DFT results

compound	symmetry	theory	result
SmCuPb	P63/mmc	DFT (r2SCAN)	resistivity times mean free path along worst axis 50.8 ×10⁻¹⁶ Ω m²
Mg2MnRh9	P4/mmm	DFT (r2SCAN)	resistivity times mean free path along worst axis 10.5 ×10⁻¹⁶ Ω m²; spin polarisation of current -10 %
Ti4V2Si3C3	C2/c	DFT (r2SCAN)	resistivity times mean free path along worst axis 24.7 ×10⁻¹⁶ Ω m²
C14 Laves phase TaV2	-	DFT (r2SCAN)	resistivity times mean free path along worst axis 22.9 ×10⁻¹⁶ Ω m²
Na3PaPu2Se6	C2/m	r2SCAN+rVV10	resistivity times mean free path along worst axis 559 ×10⁻¹⁶ Ω m²; spin polarisation of current 100 %
Pt5Ga	Cmmm	DFT (r2SCAN)	resistivity times mean free path along worst axis 13.7 ×10⁻¹⁶ Ω m²
Ti3CoAl3Si2	P-62m	DFT (r2SCAN)	resistivity times mean free path along worst axis 25.9 ×10⁻¹⁶ Ω m²; spin polarisation of current -15 %
AgMgIn4Se8	R3m	r2SCAN+rVV10	resistivity times mean free path along worst axis 39.7 ×10⁻¹⁶ Ω m²
TiPd4In3	P4/mmm	DFT (r2SCAN)	resistivity times mean free path along worst axis 15.3 ×10⁻¹⁶ Ω m²
Ba2Sr3Zn7	P-62m	DFT (r2SCAN)	resistivity times mean free path along worst axis 59.8 ×10⁻¹⁶ Ω m²; spin polarisation of current -9 %
La2YMg9	R-3m	DFT (r2SCAN)	resistivity times mean free path along worst axis 19.4 ×10⁻¹⁶ Ω m²
Hf3Fe5P4	Pm	DFT (r2SCAN)	resistivity times mean free path along worst axis 134 ×10⁻¹⁶ Ω m²
Hf2ZnN	Cmcm	DFT (r2SCAN)	resistivity times mean free path along worst axis 32.9 ×10⁻¹⁶ Ω m²
SrCaLa2S4	P2/m	r2SCAN+rVV10	resistivity times mean free path along worst axis 25.9 ×10⁻¹⁶ Ω m²
AgCuO2	P2/m	r2SCAN+U	resistivity times mean free path along worst axis 107 ×10⁻¹⁶ Ω m²
CoNi15Al4	P4/mmm	DFT (r2SCAN)	resistivity times mean free path along worst axis 21.2 ×10⁻¹⁶ Ω m²; spin polarisation of current 27 %
In4SnBi4	I4/m	r2SCAN+rVV10	resistivity times mean free path along worst axis 11.8 ×10⁻¹⁶ Ω m²
Zr4Ni2In5	P2/m	DFT (r2SCAN)	resistivity times mean free path along worst axis 38.3 ×10⁻¹⁶ Ω m²
Nb2PtGa	P4/mmm	DFT (r2SCAN)	resistivity times mean free path along worst axis 11.6 ×10⁻¹⁶ Ω m²
V3GaC2	P6_3/mmc	DFT (r2SCAN)	resistivity times mean free path along worst axis 33.5 ×10⁻¹⁶ Ω m²
Zr3CoGa	C2/m	DFT (r2SCAN)	resistivity times mean free path along worst axis 25.2 ×10⁻¹⁶ Ω m²
NbTe3	Cmcm	r2SCAN+rVV10	resistivity times mean free path along worst axis 98.6 ×10⁻¹⁶ Ω m²
CaAu2Al3	C2/m	DFT (r2SCAN)	resistivity times mean free path along worst axis 21.2 ×10⁻¹⁶ Ω m²
Sr6Sb2N	P2_1/c	r2SCAN+rVV10	resistivity times mean free path along worst axis 49.1 ×10⁻¹⁶ Ω m²